1. CdTe (cadmium(II) telluride): B3PW91 calculated bandgap 1.85 eV; vs experiment: band gap = 1.44 eV (298 K)